Calculated properties

compound  system  functional  remark  result
clean (0001) surface of titanium  Si atom (in C3H7Si; bonded to 3 C, and to 4 Ti of the surface) of reacted SiMe3Cl (split into C3H7Si (on Ti), 2 × H (on Ti) and Cl (on Ti)), coverage 0.84 per nm²  PBEsol ΔSCF on r2SCAN+rVV10 geometries  not checked against measurements; other products may be lower  Si 2p3/2 core-level shift relative to Si bonded to 3 C and Cl in gas-phase SiMe3Cl (adsorbate-free surface's work function added) -2.32 eV
(100)-oriented Si0.5Ge0.5 in the 2×1 dimer reconstruction with one chemisorbed H at every dimer atom  Si atom (in Cl3Si; bonded to 3 Cl, and to Si of the surface) of the adsorbed product of the step Si-H* + SiCl4 → Si-SiCl3* + HCl, coverage 0.82 per nm²  PBEsol ΔSCF on r2SCAN+rVV10 geometries  not checked against measurements; one random arrangement of the alloy; the product may have lower forms  shift in Si 2p3/2 core ionisation energy relative to silicon attached to 4 Cl in SiCl4 gas -3.19 eV
fluorinated m-HfO2(001) with 7.6 bridging F/nm²  Si atom (in Cl3Si; bonded to 3 Cl, and to O of the surface) of reacted SiCl4 (split into Cl3Si (on Hf and O) and Cl (on Hf)), coverage 0.95 per nm²  PBEsol ΔSCF on r2SCAN+rVV10 geometries  not checked against measurements; one of several forms of this termination; the surface is metastable, as it has a lower form; other products may be lower  shift in Si 2p3/2 core ionisation energy relative to silicon attached to 4 Cl in SiCl4 gas -1.08 eV
clean GaAs(110)  Si atom (in Cl2HSi; bonded to H and 2 Cl, and to As of the surface) of reacted SiHCl3 (split into Cl2HSi (on As) and Cl (on Ga)), coverage 0.74 per nm²  HSE06 ΔSCF on r2SCAN+rVV10 geometries  not checked against measurements; other products may be lower  Si 2p3/2 XPS chemical shift with respect to Si bound to H and 3 Cl in gas-phase SiHCl3 -2.51 eV
pristine (010) facet of Pnma NiSi (smallest lattice constant b)  Si atom (in C3H9Si; bonded to 3 C, and to Si of the surface) of reacted SiMe3(NHSiMe3) (split into C3H9Si (on Si) and C3H10NSi (on Si)), coverage 0.44 per nm²  RPBE ΔSCF on r2SCAN+rVV10 geometries  not checked against measurements; the thin slab distorts; the surface is metastable, as it has a lower form; other products may be lower  core-level Si 2p3/2 binding-energy shift (relative to Si bonded to N and 3 C in gaseous SiMe3(NHSiMe3), after adding the adsorbate-free surface's work function) -1.64 eV
dried a-SiO2 slab with a free OH coverage of 1.4 nm⁻² and strained Si exposed at the surface  Si atom (bonded to 2 H and 2 N) of intact adsorbed SiH2(NHtBu)2, coverage 0.69 per nm²  PBEsol ΔSCF on r2SCAN+rVV10 geometries  not checked against measurements; one small patch, and a learned potential made the glass; the surface is metastable, as it has a lower form  core-level Si 2p3/2 binding-energy shift (relative to Si bonded to 2 H and 2 N in gaseous SiH2(NHtBu)2) 1.48 eV
TiN(111), with a full layer of O in the places of the next N, and H on one O in three  Si atom (in SiH3; bonded to 3 H, and to O of the surface) of the adsorbed product of the step O-H* + SiH3(NiPr2) → O-SiH3* + HNiPr2, coverage 1.08 per nm²  RPBE ΔSCF on r2SCAN+rVV10 geometries  not checked against measurements; an idealized termination; the product may have lower forms  vacuum-referenced Si 2p3/2 BE shift (adsorbate-free substrate's work function added) from the gas-phase SiH3(NiPr2) value for Si with bonds to 3 H and N -1.39 eV
bare GaN(10-10)  Si atom (in H2ISi; bonded to 2 H and I, and to N of the surface) of reacted SiH2I2 (split into H2ISi (on Ga and N) and I (on Ga)), coverage 1.01 per nm²  PBEsol ΔSCF on r2SCAN+rVV10 geometries  not checked against measurements; other products may be lower  binding-energy shift ΔE_B of the Si 2p3/2 level from that of Si bound to 2 H and 2 I in gaseous SiH2I2 -1.55 eV
gaseous tetramethylsilane (SiMe4)  Si atom (bonded to 4 C), isolated molecule  all-electron r2SCAN ΔSCF on r2SCAN+rVV10 geometries  -  shift in Si 2p3/2 core ionisation energy relative to silicon attached to 4 H in SiH4 gas -1.46 eV
hydroxylated wurtzite ZnO(10-10), with 3.0 terminal OH, 3.0 bridging OH and 3.0 H2O per nm²  Si atom (in Cl3Si; bonded to 3 Cl, and to O of the surface) of the adsorbed product of the step O-H* + SiCl4 → O-SiCl3* + HCl, coverage 0.75 per nm²  r2SCAN ΔSCF on r2SCAN+rVV10 geometries  not checked against measurements; the product may have lower forms  shift in Si 2p3/2 core ionisation energy relative to silicon attached to 4 Cl in SiCl4 gas -2.35 eV; initial-state part of BE(Si 2p3/2) − BE(2p3/2 of Si bonded to 4 Cl in SiCl4 gas) -1.45 eV; final-state component ΔE_final of the Si 2p3/2 shift from Si bonded to 4 Cl in SiCl4 gas -0.90 eV
Ir(111), with a quarter layer of O in fcc hollows (2×2)  Si atom (in C2H6ClSi; bonded to 2 C and Cl, and to O of the surface) of reacted SiMe2Cl2 (split into C2H6ClSi (on Ir and O) and Cl (on Ir)), coverage 0.98 per nm²  r2SCAN ΔSCF on r2SCAN+rVV10 geometries  not checked against measurements; other products may be lower  core-level Si 2p3/2 binding-energy shift (relative to Si bonded to 2 C and 2 Cl in gaseous SiMe2Cl2, after adding the adsorbate-free surface's work function) -1.70 eV; initial-state part of the Si 2p3/2 shift (relative to Si bonded to 2 C and 2 Cl in gaseous SiMe2Cl2, after adding the adsorbate-free surface's work function) 0.18 eV; final-state (screening) part of the Si 2p3/2 shift (relative to Si bonded to 2 C and 2 Cl in gaseous SiMe2Cl2, after adding the adsorbate-free surface's work function) -1.88 eV
clean (100) surface of copper  Si atom (in Cl3Si; bonded to 3 Cl, and to Cu of the surface) of reacted SiCl4 (split into Cl3Si (on Cu) and Cl (on Cu)), coverage 0.99 per nm²  r2SCAN ΔSCF on r2SCAN+rVV10 geometries  not checked against measurements; other products may be lower  shift in Si 2p3/2 core ionisation energy (binding energy plus adsorbate-free surface work function) relative to silicon attached to 4 Cl in SiCl4 gas -4.03 eV; silicon 2p3/2 chemical shift (initial-state part, relative to silicon bonded to 4 Cl in SiCl4 vapour, after adding the work function of the surface without adsorbates) -1.20 eV; final-state (FS) term of the Si 2p3/2 CLS (ref. Si bound to 4 Cl in SiCl4 gas, adsorbate-free surface WF added) -2.83 eV
clean, symmetrically dimerized (2×1) diamond(100) surface  Si atom (in Cl3Si; bonded to 3 Cl, and to C of the surface) of reacted SiCl4 (split into Cl3Si (on C) and Cl (on C)), coverage 0.99 per nm²  PBEsol ΔSCF on r2SCAN+rVV10 geometries  not checked against measurements; other products may be lower  shift in Si 2p3/2 core ionisation energy relative to silicon attached to 4 Cl in SiCl4 gas -1.75 eV
AlN(0001) with 3/4 ML of F (1 ML = one per top-layer Al atom)  Si atom (bonded to 3 C and Cl) of intact adsorbed SiMe3Cl, coverage 1.00 per nm²  HSE06 ΔSCF on r2SCAN+rVV10 geometries  not checked against measurements; the slab has an unscreened polarization field; at best metastable, as a reacted form is lower; a bond of the surface opens  shift of the silicon 2p3/2 binding energy from that of silicon bonded to 3 C and one Cl in trimethylsilyl chloride vapour 1.14 eV
clean (111) surface of aluminum  Si atom (in SiH2; bonded to 2 H, and to 2 Al of the surface) of the adsorbed product of the step SiH3* → SiH2* + H* (earlier: SiH4 dissociates at its bond to H), coverage 0.91 per nm²  PBEsol ΔSCF on r2SCAN+rVV10 geometries  not checked against measurements; the product may have lower forms  shift in Si 2p3/2 core ionisation energy (binding energy plus adsorbate-free surface work function) relative to silicon attached to 4 H in SiH4 gas -3.99 eV
clean (110) surface of molybdenum  Si atom (bonded to H and Cl, and to 3 Mo of the surface) of intact adsorbed SiH3Cl, coverage 0.89 per nm²  RPBE ΔSCF on r2SCAN+rVV10 geometries  not checked against measurements; at best metastable, as a reacted form is lower  vacuum-referenced Si 2p3/2 BE shift (adsorbate-free substrate's work function added) from the gas-phase SiH3Cl value for Si with bonds to 3 H and Cl -2.83 eV
bare Si(111), with adatoms and rest atoms (2×2)  Si atom (in ClH2Si; bonded to 2 H and Cl, and to Si of the surface) of reacted SiH2Cl2 (split into ClH2Si (on Si) and Cl (on Si)), coverage 0.65 per nm²  PBEsol ΔSCF on r2SCAN+rVV10 geometries  not checked against measurements; the real surface's full reconstruction is left out; other products may be lower  binding-energy shift ΔE_B of the Si 2p3/2 level from that of Si bound to 2 H and 2 Cl in gaseous SiH2Cl2 -3.02 eV
hydroxylated α-Al2O3(0001) slab carrying 15.3 bridging OH groups per square nanometer of surface  Si atom (in Cl4Si2; bonded to 3 Cl and Si) of the adsorbed product of the step O-H* + O-Si(SiCl3)Cl2* → (O)2Si(SiCl3)Cl* + HCl (earlier: Si2Cl6 binds at O-H and loses Cl as HCl; SiCl3 = trichlorosilyl), coverage 0.73 per nm²  r2SCAN ΔSCF on r2SCAN+rVV10 geometries  not checked against measurements; the product may have lower forms  Si 2p3/2 binding energy minus that of Si bonded to 3 Cl and Si in gaseous Si2Cl6 -2.14 eV; Si 2p3/2 chemical shift in the initial-state approximation, referenced to silicon bonded to 3 Cl and one Si in the free Si2Cl6 molecule -1.33 eV; core-hole screening contribution to the Si 2p3/2 binding energy shift with respect to Si bound to 3 Cl and another Si in gaseous Si2Cl6 -0.81 eV